According to r²SCAN, ordered CuBr0.25Cl0.75 [P-43m, no. 215] (remark: doubtful) has a one-third of the trace of the high-frequency dielectric tensor of 4.673 and a directionally averaged long-wavelength refractive index of 2.162.

At the r²SCAN level, α-NaH2N shows a one-third of the trace of the high-frequency dielectric tensor of 2.405 and a directionally averaged long-wavelength refractive index of 1.551.